SiF3N(CH3)2 adsorbed on CoSi(100) exposing both Co and Si atoms; detailed balance with unit sticking on optB88-vdW//rev-vdW-DF2 (remark: the same calculation in rev-vdW-DF2 missed its lab check on binding energies); log10 of the desorption rate constant in s⁻¹ (200 °C): 8.5; log10 of the desorption rate constant in s⁻¹ (300 °C): 10.2; log10 of the desorption rate constant in s⁻¹ (400 °C): 11.3
InGaZnO4 in the amorphous state, Zn atom (with a share of the trapped electrons; neighbours O at 2.02, 2.05, 2.11 and 2.43 Å; nearest metal In at 2.69 Å; 2.67 Å from the defect) at interstitial H (charge -1; as a hydroxyl; nearest metals Ga at 2.3 Å, Ga at 2.4 Å, Ga at 2.7 Å, Zn at 2.7 Å and Zn at 2.7 Å); LAK on r2SCAN geometries (remark: such values missed their lab check; a learned potential made the glass; the structure isn't a minimum in HSE06; it may ionize in a larger cell; metals trap two of the electrons, and in HSE06 such forms are almost never as stable as charge +1; includes a lasting rearrangement of the glass); quadrupole coupling C_Q of ⁶⁷Zn: 19.8 MHz; field-gradient asymmetry η: 0.42
freestanding (101)-oriented ZrO2 thin film 8 cation layers thick, cut from the ferroelectric orthorhombic Pca2_1 phase, bulk polarization along c, pristine surfaces; r2SCAN+rVV10 (remark: not checked against measurements; it may have no barrier to the lower form; only metastable); mean bond length in cation layer 1 (counted from the polarization's positive face): 2.038 Å; mean bond length in cation layer 2 (counted from the polarization's positive face): 2.131 Å; mean bond length in cation layer 3 (counted from the polarization's positive face): 2.131 Å; mean bond length in cation layer 4 (counted from the polarization's positive face): 2.129 Å; mean bond length in cation layer 5 (counted from the polarization's positive face): 2.135 Å; mean bond length in cation layer 6 (counted from the polarization's positive face): 2.144 Å
gas-phase RhH2Cl fragmenting into RhHCl and atomic hydrogen; B2GP-PLYP-D3(BJ)//ωB97X-D3(BJ) (remark: not checked against measurements; a species has a lower, rearranged form); bond dissociation energy at 0 K: 2.72 eV
non-crystalline SiO2 with 4.1 surface OH groups per square nanometer, MoOCl4 adsorbed on a full inhibitor layer of bis(dimethylamino)dimethylsilane (bound by SiMe2(NMe2)2 + H* → SiC4H12N* + C2H7N; 2.1 per nm²), less one molecule per cell,, surface cell area 1.45 nm²; transition-state theory on HSE06-D3(BJ)//r2SCAN+rVV10 (remark: not checked against measurements; its electronic state is in doubt; one patch of a glass that a learned potential made; the adsorbed precursor is ionized, so this holds only at about one per cell; the reference layer relaxed to a lower form; the slab has a lower form; with estimated vibrations); Arrhenius activation energy of molecular desorption (400 °C): 0.70 eV; log10 of the rate constant of molecular desorption in s⁻¹ (250 °C): 9.8; log10 of the rate constant of molecular desorption in s⁻¹ (400 °C): 11.3; log10 of the rate constant of molecular desorption in s⁻¹ (550 °C): 12.3
amorphous indium gallium zinc oxide with an atomic ratio of In:Ga:Zn = 4:1:1, O atom (bonded to 2 In and 1 Ga; to 2 In, 1 Ga and 1 Zn without the defect; 2.49 Å from the defect) at an O vacancy (charge +2; the missing O was bonded to 3 In and 1 Ga; nearest metals Ga at 1.6 Å, In at 2.1 Å, In at 2.5 Å, In at 2.8 Å and In at 3.3 Å); LAK on r2SCAN geometries (remark: such values missed their lab check; a learned potential made the glass); quadrupole coupling C_Q of ¹⁷O: 5.54 MHz
bare Si(100) p(2×2) surface with tilted dimers, Cl atom (in Cl2Nb; bonded to Nb; one of 2 alike) of reacted NbCl5 (split into Cl2Nb (on Si) and 3 × Cl (on Si)), areal coverage of 0.85 per square nanometer; HSE06 ΔSCF on r2SCAN+rVV10 geometries (remark: not checked against measurements; other products may be lower; less sure, as electrons probably drifted into a level that the hole pulls down); core-level Cl 2p3/2 binding-energy shift (relative to Cl bonded to Nb in gaseous NbCl5, the mean over its unlike such atoms): -2.06 eV
polar orthorhombic (Pca21) HfO2 with Ca on 3.12% of the cation sites and compensating vacancies on 1.56% of the O sites, (111) film at 0% biaxial strain, one quasi-random Hf31CaO63 cell, single domain, axis 1 the long one and 3 along the polarization as counted from fluorite; r2SCAN+rVV10 (remark: not checked against measurements); elastic constant C11: 394 GPa; elastic constant C22: 400 GPa; elastic constant C33: 397 GPa; elastic constant C23: 131 GPa; elastic constant C13: 120 GPa; elastic constant C12: 153 GPa